OH on the (101) face of fluorinated anatase TiO₂ with 5.2 terminal F and 5.2 bridging F per nm², molecular adsorption, coverage 0.86 nm⁻² / rev-vdW-DF2//r2SCAN+rVV10 (remark: not checked against measurements) / binding energy to the surface (negative if bound) -0.36 eV
hydrogenated amorphous silicon carbide (SiC:H) with 42% H (modelled as Si40C44H60), one NH3 molecule, at one cell's bottleneck, in a ring of 9 Si and 9 C atoms, centred 1.17 Å from the nearest atom of the undisturbed glass, closest contact H to H 1.51 Å / r2SCAN+rVV10 (remark: not checked against measurements; the glass is a bond-switching model; a lower path may be missing) / overall permeation barrier along the optimal minimum-energy path (MEP) through the glass, referenced to the isolated gas species 1.69 eV / diffusion barrier (highest point on the lowest-barrier path through the glass, relative to the lowest-energy site) 1.96 eV / zero-point vibrational energy correction to the permeation barrier height 0.12 eV
half-Heusler SnAuMg / HSE (remark: not checked against measurements) / ballistic-limit conductance per cross-sectional area, current crossing the (001) plane 0.629 ×10¹⁵ S/m² / ballistic-limit conductance per cross-sectional area, current crossing the (110) plane 0.616 ×10¹⁵ S/m² / ballistic-limit conductance per cross-sectional area, current crossing the (111) plane 0.640 ×10¹⁵ S/m² / mean ballistic G/A, averaged over all planes 0.628 ×10¹⁵ S/m²
pair of neutral As and Zr atoms in vacuum, spin treatment: unrestricted, state: lowest found / scalar-relativistic CCSD(T) (remark: unlike r2SCAN's) / difference between the numbers of majority- and minority-spin electrons at 1.5 Å 1 / difference between the numbers of majority- and minority-spin electrons at 1.6 Å 1
SiClI₃* -> SiClI₂* + I* on δ-Ni₂Si(100) with Ni termination, in the b < a < c setting / r2SCAN+rVV10//rev-vdW-DF2 (remark: not checked against measurements; a bond is so stretched that an adsorbate may be little more than its pieces) / reaction energy E_rxn, non-interacting separate adsorbates -2.30 eV
amorphous oxide with a metal composition of In:Ga:Zn = 4:2:3, O atom (bonded to 1 Ga and 2 Zn; 2.89 Å from the defect) at interstitial H (charge -1; as a hydroxyl; nearest metals Zn at 2.3 Å, Ga at 2.5 Å, Zn at 2.6 Å, In at 2.8 Å and Zn at 2.9 Å) / HSE06 on r2SCAN geometries (remark: such values missed their lab check; a learned potential made the glass; it may ionize in a larger cell; metals trap two of the electrons, and in HSE06 such forms are almost never as stable as charge +1; includes a lasting rearrangement of the glass; the sign means little, as η is near 1) / ¹⁷O NMR quadrupolar coupling parameter C_Q 4.53 MHz
hexagonal La₂O₃, missing lanthanum atom (V_La), charge 0, spin 1/2, about C1 symmetry, nucleus: La with 7 O at 2.27 to 2.93 Å, 4.74 Å from the atom with the most spin / HSE (remark: a lower, rearranged state exists; the state is in doubt) / N↑ − N↓ in the atom's Voronoi cell 0.001 electrons
sinoite (Si₂N₂O), cobalt substitutional on silicon (Co_Si), global-minimum configuration found for each charge state / DD-r2SCAN (remark: the supercell may bias an open shell's anisotropy; not checked against measurements) / min eig(P_ij), elastic dipole tensor, q = -1, E_F − E_VBM = 0 (positive for expansion) 5.6 eV / P_2 (principal elastic dipole components ordered P_1 ≤ P_2 ≤ P_3, positive = expansive), q = -1, E_F = E_VBM 10.5 eV / P_1 in the -1 charge state for E_F = E_v (elastic dipole principal values ordered P_1 ≥ P_2 ≥ P_3, positive for dilatation of the crystal) 13.4 eV